DFT results

* Si(100)(2×1) with 0.5 ML OH and 0.5 ML H paired on each dimer, with OH confined to one side of the row, F atom (in CHF2; bonded to C; one of 2 alike) of reacted CF2 (turned into CHF2 (with H from the slab, on O)), areal coverage of 0.85 per square nanometer: r²SCAN ΔSCF on r²SCAN+rVV10 geometries (remark: other products may be lower) F 1s XPS peak position on a binding-energy scale zeroed at the adsorbate-free surface's vacuum level and calibrated with one measured line 691.40 eV